DFT results

At the HSE06+D3(BJ) level, HfZrSe2Te2 (space group No. 8) (+3% isotropic strain within the (100) plane) shows a calculated smallest direct gap of 0.386 eV, an E(ε) − E(0) of 14.90 meV/atom and an average of the two in-plane principal stresses (tension taken as positive) of 3.143 GPa. According to r2SCAN, MgCa2F6 (space group No. 162) (uniaxially strained by +1.5% along [0001]) has an a of 5.599 Å, a c of 4.471 Å, a density ρ of 2.988 g cm⁻³, a ⟨dNN⟩ of 2.084 Å, a distance from fluorine to the closest atom in its first coordination shell of 2.035 Å and a longest F bond length in the first coordination shell of 2.256 Å.